First-principles data

[PBE+SOC] rock-salt PbSe(001), film 9.2 angstroms in thickness: electron affinity (EA) = 4.17 eV [expt.: PbSe (Fm-3m): electron affinity = 4.2 eV]